First-principles data

tetragonal As4 Ni3 Rh1 Y2 (P-4m2, no. 115) | r2SCAN | absorption cross section per unit volume of a small sphere in water from 400 to 700 nm 17 μm²/μm³ | absorption cross section per unit volume of a small sphere in water from 700 to 1350 nm 6.1 μm²/μm³
tetragonal Cu4 Sc5 Zn1 (P4/mmm, no. 123) | r2SCAN | bulk modulus B_0 93 GPa
hexagonal Au1 Sn1 Ti1 (P63mc, no. 186) | r2SCAN | density of states at the Fermi level 0.28 per eV per atom
CaPt2AlSn (P4/nmm) | r2SCAN (remark: metallic, and in good metals electrons carry most of the heat) | K/μ 5.04 | longitudinal wave velocity 3.67 km s⁻¹ | transverse speed of sound 1.45 km s⁻¹ | mean sound velocity v_m 1.65 km s⁻¹ | Debye temperature 180 K | glass limit of κ_lat 0.49 W m⁻¹ K⁻¹
orthorhombic As3 Ni2 Pd4 (Amm2, no. 38) | r2SCAN | real part of the relative permittivity at 633 nm -2.5 | imaginary part of the dielectric function at 633 nm 19
C9H15NO3 (P21) | r2SCAN+rVV10 | number of 2p electrons per nitrogen atom in filled states 3.6 | barycentre of the filled part of the N 2p band referenced to the valence band edge E_v -3.07 eV
monoclinic Ag1 Mn1 P2 Se6 (C2, no. 5) | r2SCAN+rVV10 | EFG tensor eigenvalue V_zz for Ag -1.30 ×10²¹ V/m² | asymmetry parameter η of the Ag EFG tensor 0.21 | EFG tensor eigenvalue V_zz for Mn -1.32 ×10²¹ V/m² | asymmetry parameter η of the Mn EFG tensor 0.27 | Mn NQCC (absolute value) 10.5 MHz | highest ν_NQR(Mn) 3.12 MHz
orthorhombic Eu2 Ge3 Li1 (Pnnm, no. 58) | r2SCAN | λ at the reflectance dip 660 nm | reflectance at the dip minimum 39 %